Calculated properties

formula & case & functional & remark & net charge on the attacked Hf by Bader partitioning [e] & QTAIM charge of the leaving O atom [e] \\
\hline
Hf$_{2}$Si$_{2}$O$_{5}$N$_{2}$ with an amorphous structure & reaction Hf-O + HBr → Hf-Br + H-O of one molecule with one Hf-O bond, at one 2.24 Å bond picked for a low product, with the attacked Hf bonded to 6 O, and the leaving O to 1 Si and 2 Hf at angles of 98° and 142° to the bond, before the molecule comes & r2SCAN+rVV10 & a learned potential made the glass & 2.64 & -1.51 \\
HfSiO$_{4}$ with an amorphous structure & reaction Hf-O + HBr → Hf-Br + H-O of one molecule with one Hf-O bond, at one 2.01 Å bond picked for a low transition state, with the attacked Hf bonded to 6 O, and the leaving O to 1 Si and 1 Hf at an angle of 103° to the bond, before the molecule comes & r2SCAN+rVV10 & a learned potential made the glass & 2.61 & -1.45 \\